Calculated properties

[r2SCAN+rVV10//rev-vdW-DF2] reaction Al(iPr-amd)Cl2* → AlCl2* + iPr-amd* on Al/Cu-terminated θ-CuAl2(101), iPr-amd: N,N'-diisopropylacetamidinate (remark: the same calculation in rev-vdW-DF2 missed its lab check): ETS − EIS, with the adsorbed reactant as initial state = 1.06 eV, transition-state energy relative to the gas-phase reactant = -0.30 eV
[DD-PBE0 on HSE06 geometries] monoclinic HfO2 [P21/c], F on O's site next to La on Hf's site, charge -1, spin 1/2, on the O site with 3 Hf at a mean 2.08 Å, about C1 symmetry, nucleus: O with 4 Hf at 2.12 to 2.29 Å, 2.12 Å from the atom with the most spin (remark: this charge is never the stable one): isotropic ¹⁷O HFCC = -3.84 MHz, ¹⁷O anisotropic HFCC A_aniso (A∥ = A_iso + 2A_aniso) = -7.16 MHz, eQV_zz/h at the ¹⁷O nucleus = 0.36 MHz, Voronoi atomic spin population ρ = 0.089 electrons